cubic Ba3SrTi2Re2O12 (Pn-3m); r2SCANh; largest atomic moment: 1.31 μB; magnetisation: 0.00 T; lead of parallel spins over the best other order: -143 meV per magnetic atom
monoclinic Mn2WO7 (C2/m); r2SCAN+U+rVV10; largest atomic moment: 2.65 μB; magnetisation: 0.00 T; lead of parallel spins over the best other order: -5 meV per magnetic atom
tetragonal Ti5Mn4 (I4/mmm); DFT (r2SCAN) (remark: the magnetic order is undecided); largest atomic moment: 2.57 μB; magnetisation: 0.00 T; size of the spin polarisation at Fermi level: 0.00 %
triclinic CuCoO(AsO4) (P-1); r2SCAN+U+rVV10 (remark: the magnetic order is undecided); largest atomic moment: 2.99 μB; magnetisation: 0.00 T; size of the spin polarisation at Fermi level: 0.00 %; lead of parallel spins over the best other order: -53 meV per magnetic atom
tetragonal TiVCrC (P4/nmm); DFT (r2SCAN); largest atomic moment: 1.65 μB; magnetisation: 0.00 T; size of the spin polarisation at Fermi level: 0.00 %
orthorhombic Pt2CrTiO6 (Cmmm); r2SCAN+U; largest atomic moment: 2.13 μB; magnetisation: 0.21 T; size of the spin polarisation at Fermi level: 89 %; lead of parallel spins over the best other order: 11 meV per magnetic atom
tetragonal Mn4AlSnGe (P4/nmm); DFT (r2SCAN); largest atomic moment: 3.88 μB; magnetisation: 0.00 T; size of the spin polarisation at Fermi level: 27 %; lead of parallel spins over the best other order: -148.9 meV per magnetic atom
LiMg7Fe8Ge8 (P4mm); DFT (r2SCAN); largest atomic moment: 2.69 μB; magnetisation: 0.61 T; size of the spin polarisation at Fermi level: 6 %; lead of parallel spins over the best other order: 8 meV per magnetic atom
Li2Fe2Ru2O9 (P3c1); DFT (r2SCAN); largest atomic moment: 3.66 μB; magnetisation: 0.00 T; lead of parallel spins over the best other order: -69 meV per magnetic atom
Co3MoN4 (Pmn21); DFT (r2SCAN); largest atomic moment: 2.07 μB; magnetisation: 0.00 T
rhombohedral CaCu3MnTc3O12 (R-3); r2SCAN+U+rVV10; largest atomic moment: 2.80 μB; magnetisation: 0.17 T; size of the spin polarisation at Fermi level: 100 %
CuRu2OI6 (Cm); r2SCAN+rVV10 (remark: the magnetic order is undecided); largest atomic moment: 0.55 μB; magnetisation: 0.04 T; size of the spin polarisation at Fermi level: 76 %; lead of parallel spins over the best other order: -1 meV per magnetic atom
monoclinic NaAg2F6 (C2/c); DFT (r2SCAN); largest atomic moment: 0.43 μB; magnetisation: 0.00 T; lead of parallel spins over the best other order: -18 meV per magnetic atom
Na3Ni7Al6O24 (Amm2); hybrid DFT (HSE06); largest atomic moment: 2.10 μB; magnetisation: 0.08 T
orthorhombic TlFeI3 (Pnma); r2SCAN+U+rVV10; largest atomic moment: 3.62 μB; magnetisation: 0.00 T; lead of parallel spins over the best other order: -3 meV per magnetic atom
Li3MnAl3O7 (R3m); r2SCAN+U; largest atomic moment: 3.70 μB; magnetisation: 0.00 T; lead of parallel spins over the best other order: -429 meV per magnetic atom
trigonal IrVO3 (P-31m); r2SCAN+U; largest atomic moment: 0.83 μB; size of the spin polarisation at Fermi level: 70 %
orthorhombic CrMoF7 (Cmcm); r2SCAN+U+rVV10 (remark: the magnetic order is undecided); largest atomic moment: 2.39 μB; magnetisation: 0.00 T; lead of parallel spins over the best other order: -19 meV per magnetic atom
Ba5C2F2 (C2/m); DFT (r2SCAN) (remark: the magnetic order is undecided); largest atomic moment: 0.23 μB; magnetisation: 0.00 T; size of the spin polarisation at Fermi level: 0.00 %; lead of parallel spins over the best other order: -2 meV per magnetic atom
orthorhombic Li4CoFeS4 (I222); DFT (r2SCAN); largest atomic moment: 3.29 μB; magnetisation: 0.00 T; lead of parallel spins over the best other order: -21.7 meV per magnetic atom
Zn2Ti2O5 (P21/m); r2SCAN+U (remark: the magnetic order is undecided); largest atomic moment: 0.71 μB; magnetisation: 0.24 T; lead of parallel spins over the best other order: 0.0 meV per magnetic atom
orthorhombic LiFe2Ge (Pmmn); DFT (r2SCAN); largest atomic moment: 2.79 μB; magnetisation: 0.00 T; size of the spin polarisation at Fermi level: 0.00 %; lead of parallel spins over the best other order: -31 meV per magnetic atom
monoclinic ZnAuF3 (P21/c); DFT (r2SCAN) (remark: the magnetic order is undecided); largest atomic moment: 0.42 μB; magnetisation: 0.04 T; size of the spin polarisation at Fermi level: 90 %; lead of parallel spins over the best other order: -2 meV per magnetic atom
tetragonal LaFe2Co11 (P4/mbm); DFT (r2SCAN); largest atomic moment: 2.94 μB; magnetisation: 1.59 T; size of the spin polarisation at Fermi level: 76 %; lead of parallel spins over the best other order: 92 meV per magnetic atom
orthorhombic LaFe4Si2 (Cmmm); DFT (r2SCAN); largest atomic moment: 2.69 μB; magnetisation: 1.02 T; size of the spin polarisation at Fermi level: 15 %; lead of parallel spins over the best other order: 25 meV per magnetic atom
trigonal Mg6Sc7Ti5S24 (P-3m1); DFT (r2SCAN) (remark: the magnetic order is undecided); largest atomic moment: 0.85 μB; magnetisation: 0.07 T; size of the spin polarisation at Fermi level: 100 %; lead of parallel spins over the best other order: 0.0 meV per magnetic atom
Cr4NbW2O14 (P42nm); r2SCAN+U; largest atomic moment: 2.48 μB; magnetisation: 0.00 T; lead of parallel spins over the best other order: -5 meV per magnetic atom
tetragonal BaCu4O5 (P4/m); DFT (r2SCAN); largest atomic moment: 0.52 μB; magnetisation: 0.00 T; lead of parallel spins over the best other order: -98 meV per magnetic atom
Ir2SiO6 (P4222); DFT (r2SCAN) (remark: the magnetic order is undecided); largest atomic moment: 0.16 μB; magnetisation: 0.03 T; size of the spin polarisation at Fermi level: 13 %; lead of parallel spins over the best other order: 1 meV per magnetic atom
orthorhombic ScCrF5 (Imma); r2SCAN+U (remark: the magnetic order is undecided); largest atomic moment: 3.02 μB; magnetisation: 0.37 T; lead of parallel spins over the best other order: 0.0 meV per magnetic atom
triclinic Ag11Mg11Fe3AlO3F39 (P1); DFT (r2SCAN) (remark: the magnetic order is undecided); largest atomic moment: 3.74 μB; magnetisation: 0.07 T; lead of parallel spins over the best other order: -317 meV per magnetic atom
LaSmTh2O6 (R-3m); r2SCAN0 (remark: 4f moments left out; the magnetic order is undecided); largest atomic moment: 0.21 μB; magnetisation: 0.07 T; lead of parallel spins over the best other order: 0.0 meV per magnetic atom